r²SCAN with HSE06's shift predicts that amorphous Ge30As21Se49 (remark: a learned potential made the glass; this method failed a lab check: Tauc gap, between like materials) has a theoretical Tauc gap of 1.215 eV. r²SCAN with HSE06's shift predicts that 53.8Al2O3–46.2SrO glass (mol%) (remark: a learned potential made the glass) has a theoretical Tauc gap of 5.295 eV and a refractive index at 633 nm of 1.681. r²SCAN with HSE06's shift predicts that Si0.86Ca0.08B0.06O1.046N0.563 glass (remark: a learned potential made the glass) has a theoretical Tauc gap of 5.271 eV and a refractive index at 633 nm of 1.695. r²SCAN with HSE06's shift predicts that 47.1Ta2O5–29.4ZrO2–23.5TiO2 glass (mol%) (remark: a learned potential made the glass) has a theoretical Tauc gap of 4.568 eV and a refractive index at 633 nm of 2.179.